{"compound": "rhombohedral Ca₂HgBr₆", "space_group": "No. 148", "method": "r2SCAN, averaged at 300 K", "mean hole mass [mₑ]": 5.02}
{"compound": "monoclinic ZnGa₂I₄", "space_group": "No. 4", "method": "r2SCAN+rVV10, averaged at 300 K", "mean hole mass [mₑ]": 0.90}
{"compound": "CaAl2O(BO3)2", "space_group": "R32", "method": "r2SCAN+rVV10, averaged at 300 K", "mean hole mass [mₑ]": 7.28}
{"compound": "PbInF7", "space_group": "P21", "method": "r2SCAN+rVV10, averaged at 300 K", "mean hole mass [mₑ]": 22.71}
{"compound": "Pb2AlSbO6", "space_group": "Fm-3m", "method": "r2SCAN+rVV10, averaged at 300 K", "mean hole mass [mₑ]": 0.70}
{"compound": "rhombohedral GaSnO₃Cl", "space_group": "No. 148", "method": "r2SCAN+rVV10, averaged at 300 K", "mean hole mass [mₑ]": 17.66}
{"compound": "tetragonal SnCl₂F₂", "space_group": "No. 139", "method": "r2SCAN+rVV10, averaged at 300 K", "mean hole mass [mₑ]": 7.39}
{"compound": "rhombohedral InF₃", "space_group": "No. 167", "method": "r2SCAN+rVV10, averaged at 300 K", "mean hole mass [mₑ]": 6.60}
{"compound": "orthorhombic HfSnO₄", "space_group": "No. 31", "method": "r2SCAN+rVV10, averaged at 300 K", "mean hole mass [mₑ]": 1.81}
{"compound": "double perovskite Pb₂ScSbO₆", "method": "r2SCAN+rVV10, averaged at 300 K", "mean hole mass [mₑ]": 0.74}
{"compound": "tetragonal ZnWO₄", "space_group": "No. 82", "method": "r2SCAN, averaged at 300 K", "mean hole mass [mₑ]": 15.74}
{"compound": "monoclinic Bi(IO₃)₂Cl", "space_group": "No. 5", "method": "r2SCAN, averaged at 300 K", "mean hole mass [mₑ]": 1.07}
{"compound": "kyawthuite (BiSbO₄)", "method": "r2SCAN+D4, averaged at 300 K", "mean hole mass [mₑ]": 2.89}
{"compound": "3R-AgScO₂", "method": "r2SCAN+rVV10, averaged at 300 K", "mean hole mass [mₑ]": 0.90}
{"compound": "Rb2SnCl6", "space_group": "Fm-3m", "method": "r2SCAN+rVV10, averaged at 300 K", "mean hole mass [mₑ]": 2.01}
{"compound": "trigonal InSnF₃", "space_group": "No. 147", "method": "r2SCAN, averaged at 300 K", "mean hole mass [mₑ]": 3.58}
{"compound": "orthorhombic InAsO₄", "space_group": "No. 63", "method": "r2SCAN+rVV10, averaged at 300 K", "mean hole mass [mₑ]": 1.91}
{"compound": "monoclinic Ga₂SnO₄Cl₂", "space_group": "No. 12", "method": "r2SCAN+rVV10, averaged at 300 K", "mean hole mass [mₑ]": 7.72}
{"compound": "tetragonal LiInO₂", "method": "r2SCAN+rVV10, averaged at 300 K", "mean hole mass [mₑ]": 1.31}
{"compound": "rhombohedral CdBr₂", "space_group": "No. 166", "method": "r2SCAN+D4, averaged at 300 K", "mean hole mass [mₑ]": 2.76}
{"compound": "tetragonal PbThSi₂O₈", "space_group": "No. 119", "method": "r2SCAN+rVV10, averaged at 300 K", "mean hole mass [mₑ]": 1.78}
{"compound": "rhombohedral PbAsO₃Cl", "space_group": "No. 148", "method": "a calculation of effective masses (r2SCAN on HSE06+D3's structure, without spin-orbit coupling)", "mean hole mass [mₑ]": 1.83, "density-of-states mass of the electrons [mₑ]": 0.51, "electron mass in the lightest direction [mₑ]": 0.48, "electron mass in the heaviest direction [mₑ]": 0.61, "electrons' distance to the next band at their edge [eV]": 1.28, "density-of-states mass of the holes [mₑ]": 5.33}
{"compound": "monoclinic Rb₂TiCl₄F₂", "space_group": "No. 12", "method": "r2SCAN+rVV10, averaged at 300 K", "mean hole mass [mₑ]": 1.76}
{"compound": "cubic MgWO₄", "space_group": "No. 216", "method": "r2SCAN, averaged at 300 K", "mean hole mass [mₑ]": 3.83}